[rev-vdW-DF2] MoO2(acac)2 on Mo(321) with 5.4 Si/nm² preadsorbed, 1.67 nm² cell, acac: acetylacetonate (remark: this method missed its lab check on clean surfaces): adsorption energy E_ads (negative = bound) = -4.01 eV
[rev-vdW-DF2//r2SCAN+rVV10] GeCl4 adsorbed on bare monoclinic HfO2(-111), coverage 0.76 per nm², intact (remark: not checked against measurements; at best metastable, as a reacted form is lower in r2SCAN+rVV10): adsorption energy (negative if bound) = -1.44 eV
[RPBE//rev-vdW-DF2] Ru(Me-amd)2(CO)2 adsorbed on Ru(0001) precovered with 15.7 Zn per nm², 1.59 nm² cell, Me-amd: N,N'-dimethylacetamidinate (remark: the same calculation in rev-vdW-DF2 missed its lab check on clean surfaces): adsorption energy E_ads (negative = bound) = 0.36 eV
[r2SCAN+rVV10//rev-vdW-DF2] EtCpH/Rh(100), EtCpH: 1-ethylcyclopentadiene (remark: the same calculation in rev-vdW-DF2 missed its lab check): adsorption energy E_ads (negative = bound) = -3.09 eV, formation energy referenced to gas-phase CH4 and H2 = 4.93 eV
[rev-vdW-DF2] HI adsorbed on (110)-oriented, Al/Ni-terminated NiAl after prior adsorption of 7.5 I atoms per nm², 0.94 nm² cell (remark: this method missed its lab check on clean surfaces): adsorption energy E_ads (negative = bound) = -0.31 eV
[rev-vdW-DF2] adsorbed Si2Cl6 on Si-terminated TaSi2(10-12) carrying 15.7 pre-adsorbed F per nm², 1.53 nm² cell (remark: this method missed its lab check on clean surfaces; the surface itself rearranges; the layer rearranges into a lower form than its reference; the layer has a lower arrangement that the search missed; the search may have missed a lower arrangement of the layer; may include a further rebuilding of the surface): adsorption energy E_ads (negative = bound) = -0.41 eV, E_ads − E_ads(clean surface), positive if weaker = 0.12 eV
[optB88-vdW//rev-vdW-DF2] SiH2I2 adsorbed on the O-precovered (12.9 nm⁻²), Si-terminated (112) surface of tetragonal WSi2, 1.24 nm² cell (remark: the same calculation in rev-vdW-DF2 missed its lab check on clean surfaces; the surface itself rearranges; it may split as it lands; may include a further rebuilding of the surface): adsorption energy E_ads (negative = bound) = -0.98 eV
[RPBE//rev-vdW-DF2] AlH(CH3)F adsorbed on RuAl(110) exposing both Al and Ru atoms (remark: the same calculation in rev-vdW-DF2 missed its lab check; some starts fell apart, so it may be short-lived): adsorption energy E_ads (negative = bound) = -2.08 eV, ΔEf [Al(s), CH4(g), HF(g), H2(g) reference] = -2.28 eV
[r2SCAN+rVV10] ZrCl4 on GaN(10-10) with each top-layer Ga capped by one F and each top-layer N by one H, coverage 1.01 per nm², intact (remark: not checked against measurements; at best metastable, as a reacted form is lower in r2SCAN+rVV10): adsorption energy (negative if bound) = -1.68 eV
[r2SCAN+rVV10//rev-vdW-DF2] atomic Cl adsorbed on Si-terminated NbSi2(10-12) precovered with 7.8 CH3O per nm², 1.53 nm² cell (remark: the same calculation in rev-vdW-DF2 missed its lab check on clean surfaces; the surface itself rearranges; the layer rearranges into a higher form than its reference, and a lower one may exist): adsorption energy E_ads (negative = bound) = -2.94 eV, E_ads − E_ads(clean surface), positive if weaker = 0.87 eV
[RPBE//rev-vdW-DF2] SiH2Cl2 on Co/Si-terminated CoSi(100) at an EtCp precoverage of 1.9 per nm², 1.56 nm² cell (remark: the same calculation in rev-vdW-DF2 missed its lab check on clean surfaces; it may split as it lands): adsorption energy E_ads (negative = bound) = -0.48 eV
[r2SCAN+rVV10//rev-vdW-DF2] TiCpCl3 adsorbed on Si-terminated C54-TiSi2(111) precovered with 5.1 I per nm², 1.36 nm² cell (remark: the same calculation in rev-vdW-DF2 missed its lab check on clean surfaces): adsorption energy E_ads (negative = bound) = -0.62 eV, E_ads − E_ads(clean surface), positive if weaker = -0.03 eV